HSE06 on r2SCAN geometries predicts that a Ga atom (bonded to 4 O; 3.92 Å from the defect) at an O vacancy holding one H (charge +1; as H on metal; the missing O was bonded to 2 Ga and 1 Zn; nearest metals Ga at 1.7 Å, Zn at 1.8 Å, Ga at 2.1 Å, Zn at 3.6 Å and In at 3.6 Å) in amorphous InGaZnO4 (cooled at 3 K/ps) (remark: such values missed their lab check; a learned potential made the glass; includes a lasting rearrangement of the glass; the sign means little, as η is near 1) has a quadrupole coupling C_Q of ⁷¹Ga of -25.8 MHz.